With DFT-PBEsol, we obtain for the band of the bend of SiH bonded to three Si (4 modes per cell) beside the reacting site before the step AsH3(g) → AsH2* + H* (at two bonded surface atoms (bare Ge and bare Ge)) on otherwise H-passivated (110) surface of Si (1.3 nm² cell) (remark: not checked against measurements; rough, from few k-points) a per-cell infrared absorption intensity summed over x and y in the surface plane of 1200 km/mol.

Calculations on the band of the N-C stretch of CH3 bonded to N (mixed with the N-C stretch of CH2 bonded to C and N; C-C stretch of CH3 bonded to C; one mode per cell) at the reacting site after the step N-Hf(NH2)(NEtMe)2* + NH3 → N-Hf(NH2)2(NEtMe)* + HNEtMe (earlier: Hf(NEtMe)4 binds at N-H and loses NEtMe as HNEtMe, then NH3 replaces the grafted group's NEtMe with NH2, releasing HNEtMe) on β-Si3N4(0001) with 6.0 NH2 and 6.0 NH per nm² (1.5 nm² cell) with r2SCAN+rVV10 (remark: not checked against measurements; the product may have lower forms) yield an IR intensity per cell with the field normal to the surface of 1.6 km/mol.

Calculations on the band of the antisymmetric C-H stretch of CH3 bonded to N (the lower in wavenumber of 2 such; 2 modes per cell) at the reacting site before the step O-H* + O-SiMe2(NMe2)* → (O)2SiMe2* + HNMe2 (earlier: SiMe2(NMe2)2 binds at O-H and loses NMe2 as HNMe2) on OH-terminated amorphous InGaZnO<sub>4</sub> (6.9 OH nm⁻²) (1.2 nm² cell) with DFT-PBEsol (remark: not checked against measurements; one small patch, and a learned potential made the glass) yield an IR intensity per cell with the field normal to the surface of 11 km/mol.

Calculations on the band of the bend of OH bonded to Si (the higher in wavenumber of 2 such; one mode per cell) at the reacting site after the step O-SiH2I* + H2O → O-SiH2(OH)* + HI (earlier: SiH2I2 binds at O-H and loses I as HI) on α-cristobalite SiO<sub>2</sub>(101) with a single-silanol density of 4.9 nm⁻² (1.6 nm² cell) with rev-vdW-DF2 (remark: not checked against measurements; the product may have lower forms) yield an IR intensity per cell with the field normal to the surface of 1.9 km/mol.

With DFT-PBEsol, we obtain for the band of the bend of OH bonded to two Hf (the lower in wavenumber of 2 such; 3 modes per cell) at the reacting site before the step O-H* + TiCl4 → O-TiCl3* + HCl on hydroxylated m-HfO<sub>2</sub>(-111) surface (OH coverage: 2.3 nm⁻² terminal, 2.3 nm⁻² bridging) (1.3 nm² cell) (remark: not checked against measurements) an IR intensity per cell with the field normal to the surface of 62 km/mol.

With r2SCAN+rVV10, we obtain for the band of the antisymmetric Si-C stretch of CH3 bonded to Si (one mode per cell) at the reacting site after the step O-H* + O-SiMe2(NMe2)* → (O)2SiMe2* + HNMe2 (earlier: SiMe2(NMe2)2 binds at O-H and loses NMe2 as HNMe2) on hydroxyl-terminated α-Al<sub>2</sub>O<sub>3</sub>(0001) (15.3 μ-OH/nm²) (1.4 nm² cell) (remark: not checked against measurements; the product may have lower forms) an IR intensity per cell with the field normal to the surface of 0.0 km/mol.

With DFT-PBEsol, we obtain for the band of the antisymmetric Hf-O stretch of O bonded to Hf and three La (mixed with the antisymmetric La-O stretch of O bonded to Hf and three La; one mode per cell) at the reacting site after the step O-H* + O-HfCl3* → (O)2HfCl2* + HCl (earlier: HfCl4 binds at O-H and loses Cl as HCl) on hydroxylated hexagonal La<sub>2</sub>O<sub>3</sub>(0001) surface with 10.0 OH/nm² (1.2 nm² cell) (remark: not checked against measurements; one of several forms of this termination; the product may have lower forms; less sure, as it couples to atoms that were held; rough, from few k-points) a per-cell infrared absorption intensity summed over x and y in the surface plane of 800 km/mol.

With r2SCAN+rVV10, we obtain for the band of the Ir-C stretch of CH2 bonded to C and Ir (mixed with the skeletal bend at CH bonded to two C, Ir and Pt; skeletal bend at C bonded to three C and Pt; one mode per cell) at the reacting site after the step Pt(MeCp)Me3 → C9H15Pt* + H* (Pt(MeCp)Me3 dissociates at a C-H bond of the ring's methyl) on uncovered (111) face of iridium (1.0 nm² cell) (remark: not checked against measurements; the product may have lower forms) an IR intensity per cell with the field normal to the surface of 8.7 km/mol.

With rev-vdW-DF2, we obtain for the band of the skeletal bend at C bonded to two C, N and two W (mixed with the symmetric W-C stretch of C bonded to two C, N and two W; the 3rd highest in wavenumber of 3 such; one mode per cell) at the reacting site after the step aniline → NHPh* + H* (aniline dissociates at a bond to H) on uncovered (110) face of tungsten (1.1 nm² cell) (remark: not checked against measurements; the product may have lower forms) an IR intensity per cell with the field normal to the surface of 0.1 km/mol.

Calculations on the band of the O-H stretch of OH bonded to Al (one mode per cell) at the reacting site after the step O-H* + MoO2Cl2 → O-MoO2Cl* + HCl on AlN(10-10), with one OH on each top Al and one H on each top N (0.9 nm² cell) with DFT-PBEsol (remark: not checked against measurements; the product may have lower forms) yield an IR intensity per cell with the field normal to the surface of 20 km/mol.

Calculations on the band of the S-H stretch of hydrogen-bonded SH2 bonded to Zn (the lower in wavenumber of 2 such; one mode per cell) at the reacting site before the step S-H* + MoO2Cl2 → S-MoO2Cl* + HCl on zinc-blende ZnS(110) slab bearing two intact H<sub>2</sub>S, one SH and one H for every three surface Zn atoms (1.2 nm² cell) with DFT-PBEsol (remark: not checked against measurements; rough, from few k-points) yield a per-cell infrared absorption intensity summed over x and y in the surface plane of 2400 km/mol.

Calculations on the band of the umbrella of CH3 bonded to three Ru (one mode per cell) at the reacting site after the step AlMe3 → AlMe2* + Me* on Ru(0001), with a quarter layer of O in hcp hollows (2×2) (1.0 nm² cell) with DFT-PBEsol (remark: not checked against measurements; the product may have lower forms) yield an IR intensity per cell with the field normal to the surface of 9.9 km/mol.

With r2SCAN+rVV10, we obtain for the band of the Ge-H stretch of GeH bonded to three Si (one mode per cell) at the reacting site after the step O-H* + MoO2Cl2 → O-MoO2Cl* + HCl on Si<sub>0.5</sub>Ge<sub>0.5</sub>(100) with OH on the Si atom and H on the Ge atom of every dimer, alternating sides along the row (1.2 nm² cell) (remark: not checked against measurements; one random arrangement of the alloy; the product may have lower forms) an IR intensity per cell with the field normal to the surface of 13 km/mol.

Calculations on the band of the in-plane vibration of H bonded to three Mo (the lower in wavenumber of 2 such; one mode per cell) at the reacting site after the step NMe2* → MeN=CH2* + H* (earlier: NMe2 is adsorbed alone) on uncovered (110) face of molybdenum (1.1 nm² cell) with r2SCAN+rVV10 (remark: not checked against measurements; the product may have lower forms) yield an IR intensity per cell with the field normal to the surface of 0.0 km/mol.

Calculations on the band of the Hf-O stretch of O bonded to Hf and Zr (one mode per cell) at the reacting site before the step O-H* + O-HfCl3* → (O)2HfCl2* + HCl (earlier: HfCl4 binds at O-H and loses Cl as HCl) on hydroxylated m-ZrO<sub>2</sub>(-111) with 4.5 bridging OH/nm² (1.3 nm² cell) with rev-vdW-DF2 (remark: not checked against measurements) yield an IR intensity per cell with the field normal to the surface of 16 km/mol.